Q: What does HSE06 ΔSCF on r2SCAN+rVV10 geometries give for a surface O atom (bonded to H and Si, and to Al of the adsorbate; donating an H bond to O; 0.1 Å below the adsorbate-free surface's top heavy atom) beside intact adsorbed AlMe2Cl on α-quartz SiO₂(0001) surface at a geminal hydroxyl coverage of 9.7 nm⁻² (coverage 0.70 per nm²) (remark: its lab check passed, but had no case like this)?
A: The core-level O 1s binding energy (from the vacuum level of the adsorbate-free surface, calibrated to one measured line) is 538.95 eV and the core-level O 1s binding-energy shift (relative to the substrate's own line) is 0.96 eV.

Q: What does r2SCAN ΔSCF on r2SCAN+rVV10 geometries give for a surface Si atom (bonded to 3 Si, and to C of the adsorbate; 0.3 Å below the adsorbate-free surface's top heavy atom) beside reacted acetylacetone (enol) (split into C5H7O (on Si) and OH (on Si)) on clean Si(100)-p(2×2) with buckled dimers (coverage 0.85 per nm²) (remark: other products may be lower)?
A: The core-level Si 2p3/2 binding energy (from the vacuum level of the adsorbate-free surface, calibrated to one measured line) is 104.63 eV, the core-level Si 2p3/2 binding-energy shift (relative to the substrate's own line) is 0.39 eV, the initial-state part of the Si 2p3/2 shift (relative to the substrate's own line) is 0.24 eV and the final-state (screening) part of the Si 2p3/2 shift (relative to the substrate's own line) is 0.15 eV.

Task: estimate the r²SCAN result for an O vacancy near the interface of SiO₂ on Si₀.₇₅Ge₀.₂₅(001) at the in-plane lattice constant of Si (1.8 Å into the amorphous SiO2 from interface 1) (remark: one site in one model; shallow levels aren't counted).
Answer: stable charge across the gap of Si0.75Ge0.25 0.00 e

Task: estimate the r²SCAN result for wurtzite GaN with Li on 4.17% of the cation sites and Zr on 8.33% of the cation sites (stress-free, one quasi-random Ga42Zr4Li2N48 cell) (remark: the same calculation in r2SCAN+rVV10 missed its lab check).
Answer: optical permittivity perpendicular to c 5.61 and optical permittivity along c 5.79

Task: estimate the ωB97X-D3(BJ) result for gaseous InCl2(NHtBu)⁺ (doublet, cation of: (tert-butylamido)dichloroindium) (remark: the ion is at best metastable).
Answer: In-Cl distance (center to ligand) 2.250 Å, In-N distance 2.173 Å, Cl-In-Cl angle 142 degrees, smallest Cl-In-N angle 108 degrees and largest Cl-In-N angle 110 degrees

Q: What does LAK on r2SCAN geometries give for a Zn atom (bonded to 4 O; 3.93 Å from the defect) at interstitial H (charge -1; as H on metal; nearest metals Zn at 1.5 Å, Zn at 1.9 Å, Zn at 2.3 Å, In at 2.7 Å and Zn at 3.3 Å) in amorphous multicomponent oxide with In, Ga and Zn cations in a mole ratio of 2:1:2 (remark: such values missed their lab check; a learned potential made the glass; usually not the lowest form at this charge; includes a lasting rearrangement of the glass)?
A: The quadrupole coupling C_Q of ⁶⁷Zn is -10.9 MHz.

Q: What does r2SCAN ΔSCF on r2SCAN+rVV10 geometries give for a C atom (bonded to H and 2 C, and to 3 Mo of the surface; one of 2 alike) of intact adsorbed RuCp2 on pristine molybdenum (110) substrate (coverage 0.89 per nm²) (remark: its lab check passed, but had no case like this; partly dissociated, with a bond stretched by over 18%)?
A: The core-level C 1s binding energy (from the Fermi level, calibrated to one measured line) is 284.59 eV.

Q: What does B2GP-PLYP-D3(BJ)//ωB97X-D3(BJ) give for the gas-phase dissociative ionization e⁻ + Ir(CO)(PMe3) → Ir(PMe3) + CO⁺ + 2 e⁻ (remark: not checked against measurements)?
A: The thermochemical threshold energy at 0 K is 16.44 eV.